Calculated properties

Compound & Space group & Functional & Remark & E$_{mix}$ (ref. GaAlSb$_2$ and GaAlAs$_2$, both Cm) [meV/atom] \\
\hline
GaAlSbAs & Cm & PW91 & doubtful: it includes the strain energy of another functional's geometry & 13.84 \\